First-principles data

r2SCAN+rVV10 gives a freestanding (010)-oriented ZrO2 thin film 6 cation layers thick, cut from the ferroelectric orthorhombic Pca2_1 phase (polar axis c, 2×1 cell, bare, doped with 2 Y for Zr and 1 O vacancy per 54 Å² cell, dopants in the second cation layer) (remark: this method missed its lab check; the doped film is only metastable; the doped film is only metastable with the dopants in the middle; includes a rearrangement of a face with the dopants in the middle) a segregation energy of Y dopants from mid-film sites (negative if energetically favourable) of 0.182 eV per Y.

one-shot HSE06 on r2SCAN+rVV10 orbitals and geometries predicts that a free-standing (100) film of 6 cation layers cut from polar orthorhombic (Pca21) HfO2 (polar axis c, 1×2 cell, bare, doped with 1 Y for Hf and 1 interstitial H per 51 Å² cell, dopants in the outermost cation layer) (remark: the same calculation in r2SCAN+rVV10 missed its lab check; the doped film is only metastable; the doped film is only metastable with the dopants in the middle) has a segregation energy of Y dopants from mid-film sites (negative if energetically favourable) of -1.739 eV per Y.

r2SCAN on r2SCAN+rVV10 geometries predicts that a free-standing (001) film of 6 cation layers cut from polar orthorhombic (Pca21) Hf0.5Zr0.5O2 (polar axis c, Hf and Zr in alternate planes, 1×2 cell, with 2 × (OH⁻ added on the positive face and H⁺ added on the negative face), doped with 1 Y for Hf and 1 interstitial H per 53 Å² cell, dopants in the outermost cation layer at the polarization's negative face) (remark: the same calculation in r2SCAN+rVV10 missed its lab check) has a segregation energy of Y dopants from mid-film sites (negative if energetically favourable) of -1.588 eV per Y.